{"formula": "Sb4Te3", "sg": "No. 166", "case": "+5.4% shear strain between [11-20] and [0001]", "xc": "PET-OMat-S (machine-learned potential)", "energy relative to the unstrained cell [meV/atom]": 4.732, "shear stress [GPa]": 0.833}